Calculated properties

At the LDA level, Ca3 Zn1 (Pm3̄m) (on the lattice of Ca3Mg) shows a DOS within ~0.2 eV of EF of 1.230 states/eV per atom.
At the HSE06 level, Ga1 N2 Ti1 (R3m) shows a DOS within ~0.2 eV of EF of 0.177 states/eV per atom.
According to HSE06, Mo1 Se3 Te3 Zr2 (Cm) (remark: not the ground state) has a DOS within ~0.2 eV of EF of 0.255 states/eV per atom, a near-EF spin polarization of 47.76 % and a largest atomic spin magnetic moment of 2.080 Bohr magnetons.
At the r2SCAN+SOC level, Mo3 N2 W1 (Pmm2) (-1% uniaxial strain along [001]) shows a DOS within ~0.2 eV of EF of 0.353 states/eV per atom, an energy difference ΔE with respect to the unstrained lattice of 1.843 meV/atom and an applied uniaxial stress (σ > 0 for tension) of -4.986 GPa.